Calculated properties

## aniline adsorbed on fluorinated monoclinic HfO2(-111), with 18.3 F per nm², associative (non-dissociative) adsorption at 0.76 nm⁻²
r2SCAN+rVV10 results
remark: the surface is metastable, as it has a lower form; a bond of the surface opens
minimum N-Hf distance between adsorbate N and surface Hf: 2.36 Å
shortest H-bond distance r(H···F), adsorbate N-H donor: 2.02 Å
maximum adsorption-induced C–N bond length change: 0.065 Å
maximum adsorption-induced N–H bond length change: 0.017 Å
largest Δd(C-C) on adsorption: -0.010 Å

## CH3N adsorbed on Hf/N-terminated HfN(100)
rev-vdW-DF2 results
remark: the program warned about an electronic state
nearest surface Hf distance from adsorbate N: 1.86 Å
intra-adsorbate C–H bond length: 1.11 Å
intra-adsorbate C–N bond length: 1.42 Å